DFT results

Formula, Space group, System, Theory, Remark, Result
GeS, -, sheet, DFT (PBE), doubtful: it relaxed to a cell whose proportions differ from the given one's by over 8%, average in-plane Young's modulus of the sheet 18.07 N/m
AgAuTe, Cmcm, -, DFT (PBEsol), -, heat of formation 0.07 eV per atom
hexagonal lanthanum bromide, P63/m, -, DFT (PBE), -, εs 10.6
BaCaTi2O6, R3m, lattice fixed to that of BaSrTi2O6, DFT (PBEsol), -, calculated band-gap energy 2.34 eV